Computed values

| formula | symmetry | functional | result |
|---|---|---|---|
| LaMg2NbN4 | Pmn21 | r²SCAN + spin-orbit coupling | VB spin splitting 5 meV; valence-band spin-splitting coefficient α 0.15 eV Å; conduction-band spin splitting 0.00 meV |
| La3Ag2Au9 | Immm | r²SCAN | occupation n_5d per La atom 2.1; occupied La 5d band centre relative to E_F -3.01 eV; occupation n_4f per La atom 0.2; occupied La 4f band centre relative to E_F -2.47 eV; occupation n_4d per Ag atom 9.8; occupied Ag 4d band centre relative to E_F -4.79 eV |
| Er2Mo2C3 | C2/m | r²SCAN | average interband contribution to Im(ε) in the 800–2500 nm range 27 |
| C₄H₁₀Cl₂N₁₀Zn | C2/c | r²SCAN+rVV10 | electron effective mass along [001] 9.5 m_e; m_e* along b 21 m_e |
| Sr₂CuO₂F₂ | I4/mmm | r²SCAN | E_f -2.88 eV atom⁻¹ |
| Ba₉Y₂Si₆O₂₄ | R3̄ | r²SCAN | minimum silicon–oxygen bond distance d_min 1.60 Å; minimum yttrium–oxygen bond distance d_min 2.21 Å; minimum barium–oxygen bond distance d_min 2.52 Å |
| Ca₂ZrSe₄ | Pbam | r²SCAN+rVV10 | electron effective mass along [001] 0.28 m_e; electron effective mass m_e* along the a direction 1.4 m_e; m_e* along b 9.6 m_e |
| BaGeRuO₆ | P312 | r²SCAN | cell volume per atom 14.4 A^3/atom |
| TiNi₆Zn₅ | P2/m | r²SCAN | average partial charge on titanium by Bader partitioning 1.39 e; average partial charge on nickel by Bader partitioning -0.38 e; average partial charge on zinc by Bader partitioning 0.18 e |
| Tl₃Mn₂PaS₆ | C2/m | r²SCAN | magnitude of the Mn spin magnetic moment with spin-orbit coupling 4.34 Bohr magnetons |
| Cs2Cu2AuBr6 | C2/m | r²SCAN+rVV10 | hyperbolic spectral bandwidth Δ(ħω) 0.31 eV; average interband contribution to Im(ε) in the 800–2500 nm range 2.4 |
| TlNiVBr₆ | C2 | r²SCAN+U+rVV10 shifted to the HSE06 gap | calculated optical absorption onset relative to E_g 0.06 eV; photon energy at which the direct absorption coefficient reaches 10 μm⁻¹ 3.56 eV; absorption coefficient at 589 nm from direct transitions 0.00 per μm; ideal solar cell efficiency η (thickness L = 0.5 μm, direct absorption) 17.1 % |
| MnPdS₄ | Imma | r²SCAN | average partial charge on manganese by Bader partitioning 1.35 e; average partial charge on palladium by Bader partitioning 0.60 e; average partial charge on sulfur by Bader partitioning -0.49 e |
| Mg₃₀CrVO₃₂ | P4/mmm | r²SCAN+U | Cr-site V_zz -10.2 ×10²¹ V/m²; η of the EFG at Cr 0.00; magnitude of the Cr quadrupole coupling constant 37.1 MHz; highest nuclear quadrupole resonance frequency of chromium 18.6 MHz; V-site V_zz 0.33 ×10²¹ V/m²; η of the EFG at V 0.00 |
| MgPd₅Sb | P4/mmm | r²SCAN | CIE 1976 lightness 82; a* coordinate in CIELAB color space 1; yellowness (b*) 0.00; C* value in CIELAB color space 1 |
| V₂PdC | R3̄m | r²SCAN | bulk resistivity times mean free path along the axis where the product is largest 17.8 ×10⁻¹⁶ Ω m² |